Crystal	Space group	Method	Magnetic moment per atom [μB per atom]
MnAu₆Li	C2/m, No. 12	WC	0.55